Simulation summary

When SiHBr on a tetragonal MoSi₂(110) surface terminated by both Mo and Si atoms is calculated with optB88-vdW//rev-vdW-DF2 (remark: the same calculation in rev-vdW-DF2 missed its lab check; some starts fell apart, so it may be short-lived), the formation energy referenced to gas-phase SiH₄, HBr and H₂ is -1.83 eV.
When NiAs-type NiBi is calculated with RPBE (remark: not checked against measurements), the resistivity–mean free path product for transport along a, constant-λ approximation is 8.26 ×10⁻¹⁶ Ω m², the resistivity–mean free path product for transport along c, constant-λ approximation is 11.6 ×10⁻¹⁶ Ω m² and the directionally averaged resistivity–mean free path product, constant-λ approximation is 9.13 ×10⁻¹⁶ Ω m².
When the gas-phase reaction SnCl3(NEt2) → SnCl3 + NEt2 is calculated with a collision-limit estimate on ωB97M(2)//PBE0-D3(BJ) (remark: not checked against measurements), the common logarithm of an upper bound on the high-pressure-limit rate constant in s⁻¹ at 200 °C is -8.9, the common logarithm of an upper bound on the high-pressure-limit rate constant in s⁻¹ at 300 °C is -3.9 and the common logarithm of an upper bound on the high-pressure-limit rate constant in s⁻¹ at 400 °C is -0.4.
We ran HSE06 on r2SCAN geometries on an In atom (bonded to 5 O; 3.45 Å from the defect) at an O vacancy (charge +2; the missing O was bonded to 1 In and 2 Ga; nearest metals Ga at 2.2 Å, In at 2.6 Å, Ga at 3.0 Å, Zn at 3.4 Å and In at 3.5 Å) in amorphous In-Ga-Zn oxide (In:Ga:Zn = 1:3:2) (remark: such values missed their lab check, which had only other elements; a learned potential made the glass; includes a lasting rearrangement of the glass) and found that its ¹¹⁵In quadrupolar coupling constant C_Q is 254 MHz.
When wurtzite-structure Zn₀.₆₇Mg₀.₃₃O with 2.08% cation-site occupancy by zirconium and 2.08% charge-compensating metal-site vacancies (stress-free, one quasi-random Zn30Mg16ZrO48 cell) is calculated with DFT (LDA) (remark: not checked against measurements), the piezoelectrically stiffened longitudinal sound velocity along the c axis is 6.17 km s⁻¹.
When Mn at the [1̄11] Σ13 (431) symmetric tilt grain boundary in fcc Cu (one solute atom per 0.98 nm²) is calculated with DFT-PBEsol (remark: only its sign in r2SCAN was checked against measurements), the ΔW_sep per solute atom (Rice-Wang), as-cleaved solute site, negative for embrittlement is 0.31 eV.
We ran DFT-r2SCAN on the Co_In defect in wurtzite InN (No. 186) and found that its number of singly occupied orbitals in the +2 charge state is 0.0, its number of singly occupied orbitals in the +1 charge state is 5 and its m_loc(Co), q = +1, PAW-sphere projection is 2.97 Bohr magnetons.
When a Ga atom (bonded to 4 O at 1.80 to 1.92 Å) (the higher in coupling of 2 such) in a-InGaZnO₄ (cooling rate 270 K/ps) (defect-free, quenched sample 2) is calculated with r2SCAN with semicore states (remark: such values missed their lab check; a learned potential made the glass), the C_Q (e²qQ/h) of ⁷¹Ga is 17.7 MHz.
When the gas-phase reaction CH3I → CH3 + I is calculated with ωB97M-V//PBE0-D3(BJ), the ΔH_rxn at 298 K is 225.7 kJ mol⁻¹.
We ran HSE06 on r2SCAN geometries on a Ga atom (neighbours O at 1.92, 1.94, 1.98 and 2.02 Å; H at 1.58 Å; nearest metal Ga at 3.00 Å; 1.58 Å from the defect) at interstitial H (charge -1; as H on metal; nearest metals Ga at 1.6 Å, Ga at 2.5 Å, Ga at 2.6 Å, Ga at 2.8 Å and Ga at 3.7 Å) in amorphous Ga₂O₃ (remark: such values missed their lab check; a learned potential made the glass; usually not the lowest form at this charge; includes a lasting rearrangement of the glass) and found that its C_Q (e²qQ/h) of ⁷¹Ga is -35.2 MHz and its quadrupole asymmetry parameter η is 0.57.
We ran DFT (LDA) on RP-structured Ba₃Ti₂O₇ (stress-free, space group Fmm2, the ideal Ruddlesden-Popper cell's axes a ≤ b, single domain at 0 K and fixed strain) (remark: the same calculation in r2SCAN+rVV10 missed its lab check; functionals disagree on how polar it is; seems to include a switch that may be irreversible; the cell is polar, so this may be a frozen ferroelectric's response) and found that its relative permittivity ε_r in the b direction from the D–E chord between ±1 MV/cm is 177, its induced polarisation along the b axis at 1 MV/cm, in the stiffer sense is 8.42 μC cm⁻², its energy-storage density W at E = 1 MV/cm (E ∥ b, stiffer polarity) is 3.29 J/cm³, its electric-field-induced polarisation under 1 MV/cm in the more polarisable sense of the b axis is 22.69 μC cm⁻² and its energy-storage density W at E = 1 MV/cm (E ∥ b, softer polarity) is 3.39 J/cm³.
When pristine GaP(110) is calculated with HSE06 ΔSCF on r2SCAN+rVV10 geometries, the bulk-like P 2p3/2 binding energy at about 4 Å depth (vacuum-level reference, calibrated using one measured line) is 133.76 eV.
When tricarbonyl(1,3-cyclohexadiene)ruthenium adsorbed on a full inhibitor layer of butylphosphonic acid (bound by BuPO3H2 → PC4H10O3* + ½ H2; 5.6 per nm²) on pristine TiN(100) (1.78 nm² cell) is calculated with r2SCAN+rVV10 (remark: not checked against measurements; its electronic state is in doubt), the ΔE_ads for the molecularly adsorbed state (negative = stable) is -0.37 eV.
When an unsupported 6-cation-layer (001) slab cleaved from ferroelectric o-ZrO₂ (Pca21) (polar axis c, 1×2 cell, with 2 × (OH⁻ added on the positive face and H⁺ added on the negative face), doped with 1 Ti for Zr per 53 Å² cell, dopants in the outermost cation layer at the polarization's negative face) is calculated with LDA on r2SCAN+rVV10 geometries (remark: not checked against measurements), the solution energy relative to rutile TiO₂ and monoclinic ZrO₂ is -0.287 eV per Ti.
When an O atom (neighbours Ga at 1.80 Å (which has 3 O), Zn at 1.93 Å (4 O), In at 2.18 Å (6 O); 4.39 Å from the defect) at an O vacancy holding one H (charge 0; as H on metal; the missing O was bonded to 1 In and 2 Ga; nearest metals Ga at 1.9 Å, In at 2.1 Å, Ga at 2.6 Å, Zn at 2.7 Å and In at 3.3 Å) in amorphous indium gallium zinc oxide with an atomic ratio of In:Ga:Zn = 1:2:1 is calculated with HSE06 on r2SCAN geometries (remark: not checked against measurements; a learned potential made the glass; this form is never the stable one in HSE06), the ¹⁷O isotropic hyperfine coupling constant is -24.0 MHz, the smallest-magnitude ¹⁷O A-tensor principal component is -16.6 MHz, the ¹⁷O hyperfine principal value (intermediate in magnitude) is -16.9 MHz and the principal ¹⁷O hyperfine coupling constant of largest magnitude is -38.5 MHz.
We ran r2SCAN+rVV10 on the band of the bend of NH bonded to Mo and N (the lower in wavenumber of 2 such; one mode per cell) at the reacting site after the step N-MoF5* + N2H4 → N-MoF4(NHNH2)* + HF (earlier: MoF6 binds at N-H and loses F as HF; one surface proton had also moved) on (0001) face of beta-Si₃N₄ carrying 6.0 NH₂ sites and 6.0 NH sites per nm² (1.5 nm² cell) (remark: not checked against measurements; the product may have lower forms; less sure, as it couples to atoms that were held) and found that its IR intensity per cell with the field normal to the surface is 20 km/mol.